3C-SiC (F-43m) with Ga on 6.25% of the Si sites (3.0×10²¹ cm⁻³) (periodic array of neutral dopants, at the undoped r2SCAN lattice, no spin-orbit coupling) was studied in HSE06 on r2SCAN geometries (remark: this method missed its lab check), where its calculated ΔEg (undoped host, same hole density, jellium background) equals -0.011 eV, its Drude effective mass of the pure host with as many valence-band holes on a homogeneous negative background equals 0.692 m_0 and its unscreened plasma energy of the undoped host at the same hole concentration with a jellium background equals 2.46 eV.
Within DFT-PBEsol, the band of the antisymmetric C-H stretch of CH3 bonded to C (6 modes per cell) at the reacting site after the step Hf(NEtMe)4 → Hf(NEtMe)3* + NEtMe* on β-Si3N4(0001) with no adsorbed species (simulation cell of 1.5 nm²) (remark: not checked against measurements; the product may have lower forms; rough, from few k-points) is found to have a sum of the two in-plane components of the infrared intensity per cell of 150 km/mol.
Within PBEsol + Boltzmann transport with a constant mean free path, orthorhombic RhSe2 [Pnma, No. 62] (structure optimized with r2SCAN, axes chosen so that a > c > b) (remark: not checked against measurements; it has a gap, or nearly one, in some functional, so may be no metal) is found to have a transverse orbital magnetoresistance Δρ/ρ at Bλ = 100 T nm (averaged over three axes) of 1.7 %, a transverse orbital magnetoresistance Δρ/ρ at Bλ = 1000 T nm (averaged over three axes) of 62 %, a three-axis-averaged longitudinal orbital magnetoresistance at Bλ = 100 T·nm of 0.62 % and a three-axis-averaged longitudinal orbital magnetoresistance at Bλ = 1000 T·nm of 11 %.
Within rev-vdW-DF2, substitutional Hf at a site 2.5 Å below the Cu(110) surface is found to have a h_Hf above the clean-surface top atomic plane of -2.35 Å, an off-site displacement of Hf of 0.12 Å, a nearest-neighbor Hf–Cu distance of 2.55 Å, an AIM atomic charge q_Hf of 1.37 e and a maximum displacement of the host atoms of 0.20 Å.
Within r2SCAN+rVV10, a C atom (bonded to 3 H and N; one of 6 alike) of intact adsorbed HfCp(NMe2)3 on amorphous InGaZnO4 with 6.9 OH per nm² (coverage 0.86 per nm²) (remark: one small patch, and a learned potential made the glass; the surface is metastable, as it has a lower form) is found to have a d_min(C–H) of 1.09 Å, a maximum C–H bond length of 1.10 Å, a d_C-N of 1.47 Å and a perpendicular height above the outermost heavy atom of the adsorbate-free substrate of 2.0 Å.
Within r2SCAN+rVV10, the etch step (*O)3SiF + CF4(g) → (*O)2SiF2 + *OCF3 (CF4 breaking the Si-O back bond) on α-cristobalite SiO2(101) with 4.9 single silanols per nm² (1.63 nm² cell) (remark: charges from the smooth valence density) is found to have a total Bader charge Q of the gas-derived atoms in the TS structure of -0.08 e and a sum of the Bader charges of the atoms from the gas phase (products adsorbed) of -0.28 e.
CH2 on unpassivated, bare W(110) (coverage 0.88 × 10¹⁴ cm⁻², molecular state) was studied in r2SCAN+rVV10, where its shortest bond length between an C atom of the adsorbate and an W atom of the surface equals 2.20 Å, its shortest bond length between an H atom of the adsorbate and an W atom of the surface equals 1.95 Å and its maximum change in C–H bond length upon adsorption equals 0.100 Å.
Within r2SCAN-D4//ωB97X-D3(BJ), the gas-phase dissociative electron attachment e⁻ + ReO3Me → ReO3 + CH3⁻ (remark: not checked against measurements) is found to have a thermodynamic threshold energy at 0 K of 3.53 eV.